Simulation summary

defect complex V_O + 2 F near the heterointerface of a monoclinic HfO2(001) film on amorphous SiO2, defect depth 1.5 Å from interface 1, host m-HfO2 | HISS (remark: one site in one model; shallow levels aren't counted) | stable charge with the Fermi level at the VBM of monoclinic HfO2 0.00 e | stable charge with the Fermi level at the CBM of monoclinic HfO2 -1 e